Simulation summary

We ran DFT-r2SCAN on a Ga atom (bonded to 4 O; 2.33 Å from the defect) at interstitial H (charge +1; as a hydroxyl; nearest metals Ga at 2.3 Å, Zn at 2.5 Å, Zn at 2.7 Å, In at 2.8 Å and In at 3.5 Å) in InGaZnO₄ quenched into the amorphous state at 270 K ps⁻¹ (remark: such values missed their lab check; a learned potential made the glass; includes a lasting rearrangement of the glass) and found that its quadrupole coupling C_Q of ⁷¹Ga is 6.6 MHz and its field-gradient asymmetry η is 0.89.